WRu (P-6m2)
functional: MACE-MPA-0 (machine-learned potential)
lowest optical-branch frequency at the BZ center (negative for an imaginary mode): 77.13 cm-1

Sc3GaC (Pm-3m)
functional: PBE
lowest optical-branch frequency at the BZ center (negative for an imaginary mode): 129.6 cm-1

1T-HfSe2 (P-3m1), +1.2% shear strain between [11-20] and [0001]
functional: PBE+D3(BJ)
lowest optical-branch frequency at the BZ center (negative for an imaginary mode): 98.49 cm-1

Sc2InN3 (Immm)
functional: PET-OMat-S (machine-learned potential)
lowest optical-branch frequency at the BZ center (negative for an imaginary mode): 137.4 cm-1